Simulation summary

* IrNiW2 (Pmm2, #25), +3% uniaxial strain along [100]: PBEsol+DMFT largest lasting moment of a d shell in the paramagnet 0.074 μB, largest instantaneous moment of a d shell 1.063 μB, mass enhancement of the quasiparticles 1.105
* AlNiTa4 (I422, #97): PBEsol+DMFT largest lasting moment of a d shell in the paramagnet 0.069 μB, largest instantaneous moment of a d shell 1.087 μB, mass enhancement of the quasiparticles 1.038
* Ni2Si2Ta (I4/mmm, #139): PBEsol+DMFT largest lasting moment of a d shell in the paramagnet 0.038 μB, largest instantaneous moment of a d shell 0.944 μB, mass enhancement of the quasiparticles 1.103
* Co3Ni (Pm-3m, #221), at 6 GPa: PBEsol+DMFT largest lasting moment of a d shell in the paramagnet 0.875 μB, largest instantaneous moment of a d shell 1.635 μB, mass enhancement of the quasiparticles 2.429
* Ca2HfSb4V (P2/m, #10): PBEsol+DMFT largest lasting moment of a d shell in the paramagnet 2.100 μB, largest instantaneous moment of a d shell 2.590 μB
* Cl6MgV2 (C2/m, #12): PBEsol+DMFT (remark: not the ground state) largest lasting moment of a d shell in the paramagnet 2.969 μB, largest instantaneous moment of a d shell 3.046 μB
* Cu2NiPt (C2/m, #12): PBEsol+DMFT largest lasting moment of a d shell in the paramagnet 0.390 μB, largest instantaneous moment of a d shell 1.046 μB, mass enhancement of the quasiparticles 2.065
* I6Li2Ti (R-3, #148): PBEsol+DMFT largest lasting moment of a d shell in the paramagnet 0.000 μB, largest instantaneous moment of a d shell 1.381 μB
* FeCo2Zn (Fm-3m): PBEsol+DMFT largest lasting moment of a d shell in the paramagnet 2.477 μB, largest instantaneous moment of a d shell 2.703 μB
* MoN3Ta2 (R32, #155): PBEsol+DMFT largest lasting moment of a d shell in the paramagnet 0.109 μB, largest instantaneous moment of a d shell 1.655 μB, mass enhancement of the quasiparticles 1.058
* Co6N (P-31m): PBEsol+DMFT largest lasting moment of a d shell in the paramagnet 0.794 μB, largest instantaneous moment of a d shell 1.640 μB, mass enhancement of the quasiparticles 2.375
* Co2Sn3 (P-3m1, #164), on the lattice of Co2In3: PBEsol+DMFT largest lasting moment of a d shell in the paramagnet 0.122 μB, largest instantaneous moment of a d shell 1.350 μB, mass enhancement of the quasiparticles 1.336
* BaCo2SbAs (I4mm): PBEsol+DMFT largest lasting moment of a d shell in the paramagnet 0.261 μB, largest instantaneous moment of a d shell 1.439 μB, mass enhancement of the quasiparticles 1.394
* As2Cr3O2Sr2 (I-4m2, #119), -3% biaxial strain in the (001) plane, other dimensions held: PBEsol+DMFT largest lasting moment of a d shell in the paramagnet 3.609 μB, largest instantaneous moment of a d shell 3.722 μB
* Hf2RhGa (P4/mmm): PBEsol+DMFT largest lasting moment of a d shell in the paramagnet 0.067 μB, largest instantaneous moment of a d shell 1.247 μB, mass enhancement of the quasiparticles 1.032
* L12 TiAl3 (Pm-3m): PBEsol+DMFT largest lasting moment of a d shell in the paramagnet 0.155 μB, largest instantaneous moment of a d shell 1.656 μB, mass enhancement of the quasiparticles 1.129
* AlNTi2 (R-3m, #166): PBEsol+DMFT largest lasting moment of a d shell in the paramagnet 0.099 μB, largest instantaneous moment of a d shell 1.551 μB, mass enhancement of the quasiparticles 1.187
* 2H-cuprous aluminate (P63/mmc, #194), at 12 GPa: PBEsol+DMFT largest lasting moment of a d shell in the paramagnet 0.006 μB, largest instantaneous moment of a d shell 0.376 μB
* W2MoSi6 (Fmmm): PBEsol+DMFT largest lasting moment of a d shell in the paramagnet 0.000 μB, largest instantaneous moment of a d shell 1.660 μB, mass enhancement of the quasiparticles 1.020
* Ta4Mn (I4/m): PBEsol+DMFT largest lasting moment of a d shell in the paramagnet 0.098 μB, largest instantaneous moment of a d shell 1.829 μB, mass enhancement of the quasiparticles 1.048
* Fe2CuAl3 (P4/mmm): PBEsol+DMFT largest lasting moment of a d shell in the paramagnet 0.347 μB, largest instantaneous moment of a d shell 1.645 μB, mass enhancement of the quasiparticles 1.466
* C2Co4CuFeSc2 (I4/mmm, #139): PBEsol+DMFT largest lasting moment of a d shell in the paramagnet 0.420 μB, largest instantaneous moment of a d shell 1.780 μB, mass enhancement of the quasiparticles 1.462
* Sc3CoAl3SiGe (P-6): PBEsol+DMFT largest lasting moment of a d shell in the paramagnet 0.076 μB, largest instantaneous moment of a d shell 1.372 μB, mass enhancement of the quasiparticles 1.070
* C2N3Ta2V3 (P3m1, #156): PBEsol+DMFT largest lasting moment of a d shell in the paramagnet 0.224 μB, largest instantaneous moment of a d shell 1.721 μB, mass enhancement of the quasiparticles 1.204